Compound & Symmetry & System & Functional & Remark & Result \\
\hline
In3GaTe3Se & Pm & - & r²SCAN+D3(BJ) & - & volume 33.1 Å³/atom \\
Pt$_{3}$Ti$_{5}$ & P$\bar{4}$m2, No. 115 & Co$_{Pt}$ defect (12-fold site), 1 in every 12 substituted & r²SCAN+rVV10 & - & density of states within about 0.4 eV of the Fermi level 0.767 states/eV per atom \\
ordered ZnSe$_{0.125}$Te$_{0.875}$ & Pmm2, No. 25 & - & r²SCAN & - & shear modulus (Hill average) 25.67 GPa; Young's modulus (Hill average) 65.98 GPa; Poisson's ratio (Hill average) 0.285; longitudinal speed of sound in a polycrystal 3.914 km/s; transverse speed of sound in a polycrystal 2.145 km/s; elastic Debye temperature 235.0 K \\
NbW4Mo & C2/m & - & PET-OMAD-S (machine-learned potential) & - & shear modulus (Hill average) 102.4 GPa; Young's modulus (Hill average) 272.2 GPa; Poisson's ratio (Hill average) 0.329; longitudinal speed of sound in a polycrystal 4.999 km/s; transverse speed of sound in a polycrystal 2.524 km/s; elastic Debye temperature 335.0 K \\
Ca3Pt2Rh2Ge4 & C2/m & Si substituting for Ge (3-fold site), 1 in 12 & r²SCAN & - & density of states within about 0.4 eV of the Fermi level 0.371 states/eV per atom \\
NiInO$_{3}$ & R3c, No. 161 & - & r²SCAN & - & energy of formation -1.39 eV/atom \\
Hg$_{2}$GeTe$_{4}$ & I$\bar{4}$, No. 82 & Au$_{Hg}$ defect (site 2 of 2), 1 in every 10 substituted & r²SCAN & - & substitution energy 0.68 eV \\
SnGe$_{8}$Si$_{3}$ & Cm, No. 8 & Ge$_{Si}^{0}$ defect (next to 3 Ge and 1 Si), 24-atom cell, μ$_{i}$ = μ$_{i}$(pure element) & r²SCAN+SOC & doubtful: it includes the strain energy of another functional's geometry & defect formation energy -0.02 eV \\
SnZn$_{3}$Y$_{4}$ & R$\bar{3}$m, No. 166 & Zr$_{Y}$ defect (next to 1 Sn, 6 Y and 7 Zn), 1 in every 16 substituted & GGA-PBEsol & - & lattice constant a 5.017 Å; lattice constant c 24.80 Å; mean distance from the doped site to its 14 nearest neighbours 3.203 Å; change in volume per atom -1.229 % \\
Pd5CuSe8 & I-4m2 & neutral Pd vacancy (6-fold site), 28-atom cell, from the pure elements & r²SCAN+D3(BJ)-ATM & doubtful: it includes the strain energy of another functional's geometry & defect formation energy 2.16 eV \\
Fe$_{3}$VTa$_{2}$ & R$\bar{3}$m, No. 166 & Zr$_{V}$ defect, 1 in every 4 substituted & GGA-PBEsol & - & substitution energy 1.53 eV \\
AlGa$_{3}$P$_{3}$Sb & R3m, No. 160 & P$_{Ga}^{0}$ defect (next to 4 P), 32-atom cell, μ$_{i}$ = μ$_{i}$(pure element) & LDA & doubtful: it includes the strain energy of another functional's geometry & defect formation energy 2.19 eV \\